DFT results

pyrite-type magnesium dioxide, compare: mixture by PBE against the same mixture => ΔE_PBE vs. competing-phase mixture 117 meV per atom